DFT results

1. Al1 Rh1 Th1 [P-62m, No. 189]: r²SCAN absorption cross section per unit volume of a small sphere in water from 400 to 700 nm 15 μm²/μm³, absorption cross section per unit volume of a small sphere in water from 700 to 1350 nm 4.9 μm²/μm³